According to r2SCAN+rVV10, α-mercurous molybdate has a conduction-band effective mass of 0.64 m_0.
According to r²SCAN, PtRhY [Imma] has a single-crystal elastic constant C11 of 271 GPa, a single-crystal elastic constant C12 of 106 GPa, a single-crystal elastic constant C13 of 139 GPa, a single-crystal elastic constant C22 of 285 GPa, a single-crystal elastic constant C23 of 139 GPa and a single-crystal elastic constant C33 of 241 GPa.
At the r²SCAN level, Co2Ge2La2N [C2/m] shows a Drude plasma frequency of 2.72 eV, an rms band velocity at the Fermi level of 3.58 ×10⁵ m/s, a ρλ of 25.2 ×10⁻¹⁶ Ω m², a minimum plasma energy ħω_p of 1.76 eV, a maximum plasma frequency of 3.44 eV and a ρλ along the most favorable axis of 15.5 ×10⁻¹⁶ Ω m².
According to r²SCAN, Mo4PtTa5 [P4/mmm] has an imaginary part of the interband dielectric function at 3 eV of 18 and an imaginary part of the interband dielectric function at 5 eV of 17.
According to r²SCAN, AgZnIn [P4/nmm] has a mean atomic volume of 19.2 A^3/atom.
At the r2SCAN+rVV10 level, CaPd4Bi12 [Im-3] (remark: metallic, and in good metals electrons carry most of the heat) shows a Pugh's ratio B/G of 4.11, a longitudinal elastic wave velocity (vl) of 3.02 km s⁻¹, a transverse elastic wave velocity vt of 1.30 km s⁻¹, an average acoustic velocity of 1.46 km s⁻¹, a Debye temperature (ΘD) of 143 K and a κ_min of 0.34 W/m·K.
According to r2SCAN+rVV10, BaCuS2TeY [Cmcm] has a band-gap shift per unit pressure of 13.5 meV/GPa, a calculated ∂Eg/∂(ln V) of -0.57 eV, a calculated dE_g^dir/d ln V of -0.88 eV and a bulk modulus of 42.7 GPa.
According to r²SCAN, AlCa2FO3 [P4/nmm] has a mean atomic volume of 11.6 A^3/atom.
According to r²SCAN, AgGaPt2Sc4 [R-3m] has a mean atomic volume of 18.4 A^3/atom.
According to r²SCAN, Si4Ta3Ti2 [P21/c] has a mean imaginary dielectric constant ε₂ due to interband transitions at wavelengths of 800 to 2500 nm of 40.
At the r²SCAN level, AlPd2Sr [P63/mmc] shows an imaginary part of the interband dielectric function at 3 eV of 6.7 and an imaginary part of the interband dielectric function at 5 eV of 4.0.
At the r2SCAN shifted to the HSE06 gap + SOC level, CABB (Cs2AgBiBr6) [Fm-3m] shows a n∞ of 2.23, a clamped-ion dielectric permittivity ε(∞) of 4.97, a real refractive index (589 nm) of 2.59, a lowest photon energy with direct absorption coefficient α_dir ≥ 1 μm⁻¹ of 2.43 eV, a calculated absorption threshold measured from the band-gap energy of 0.63 eV and a lowest photon energy with direct absorption coefficient α_dir ≥ 10 μm⁻¹ of 2.53 eV.
According to r2SCAN+rVV10, La5GeTe4 [I4/m] has a La–Ge nearest-neighbor distance of 3.04 angstrom and a La–Te nearest-neighbor distance of 3.22 angstrom.
According to r²SCAN, AgAu3Ga4Y2 [P-4m2] has an unscreened Drude plasma frequency ħω_p of 5.58 eV, an unscreened plasma energy (minimum over polarisation directions) of 5.21 eV, a lowest plasmon frequency of 11.99 eV, a Q_LSP (−ε′/ε″) at 633 nm of 0.37, an absorptance averaged over the solar spectrum in the opaque limit of 37 % and a daylight transmittance of a 10 nm film of 31 %.
According to r²SCAN, As2MnSr [P4/nmm] has an electronic DOS at the Fermi energy of 0.17 per eV per atom.
At the r²SCAN level, Ag3BaSi2 [C2/m] shows an optical dielectric constant (real part, 633 nm) of -2.6 and an ε″(633 nm) of 11.
At the HSE level, Ca2Ni3O8 [C2/m] shows a calculated Eg^dir of 2.69 eV and a calculated fundamental gap including spin–orbit effects of 2.47 eV.
At the r²SCAN level, Nb4O12Sr3 [Im-3] shows a single-crystal elastic constant C11 of 369 GPa, a single-crystal elastic constant C12 of 92.6 GPa and a single-crystal elastic constant C44 of 87.4 GPa.
According to r²SCAN, KCuUS3 [Cmcm] has a volume magnetization μ0M of 0.16 T.
According to r²SCAN, MnRuTaZr [P4mm] has a number of electrons in occupied 4d states per Ru atom of 7.3 and a Ru 4d-band center vs. EF (occupied states) of -3.13 eV.
According to r²SCAN, AlCuNiPt [F-43m] has a mean atomic volume of 12.6 A^3/atom.
According to r2SCAN+rVV10, CCl18Rb4Zr6 [C2/m] has a mean net atomic charge of Rb from Bader analysis of 0.88 e, a mean net atomic charge of Zr from Bader analysis of 1.99 e, a mean net atomic charge of C from Bader analysis of -2.46 e and a mean net atomic charge of Cl from Bader analysis of -0.72 e.
According to r²SCAN, CrTi6S12 [C2/m] has a single-crystal elastic constant C46 of -9.9 GPa.
At the r²SCAN level, B4CrMn [Immm] shows a reflection dip wavelength λ_dip of 550 nm and a dip reflectance of 46 %.
At the r2SCAN+rVV10 level, Nb2TeSe8 [I422] shows a Se 4p-band center vs. EF (occupied states) of -3.43 eV.
According to r2SCAN+rVV10, C14H18N4Se2 [P-1] has a formation energy per atom of -0.02 eV atom⁻¹.
At the r²SCAN level, GeIr5Sc2 [Pbam] shows an imaginary part of the interband dielectric function at 0.5 eV of 73, an imaginary part of the interband dielectric function at 0.75 eV of 50, an imaginary part of the interband dielectric function at 1 eV of 42, an imaginary part of the interband dielectric function at 1.25 eV of 38, an imaginary part of the interband dielectric function at 1.5 eV of 27 and an imaginary part of the interband dielectric function at 2 eV of 24.
According to r²SCAN, Ge4HfScZr4 [P4/m] has a relative change in magnetic moment per unit volumetric strain, (dM/M)/(dV/V) of -2.56 and a bulk modulus of 126 GPa.
At the r2SCAN+rVV10 level, germanium monoselenide (GeSe) [R-3m] shows an effective mass of holes in the a–b plane of 0.63 m_0 and a hole effective mass along the c axis of 0.38 m_0.
At the r²SCAN level, AlCa2Cu2 [C2/c] shows a Cu–Al nearest-neighbor distance of 2.54 angstrom and a Ca–Cu nearest-neighbor distance of 3.03 angstrom.
At the r2SCAN+U level, KGaUBr6 [P-31c] shows a convex hull distance ΔE_hull of 102 meV/atom and a calculated density of 3.93 g/cc.
At the r²SCAN level, C2GeNb4 [Cmcm] shows a Nb–C nearest-neighbor distance of 2.16 angstrom and a Nb–Ge nearest-neighbor distance of 2.57 angstrom.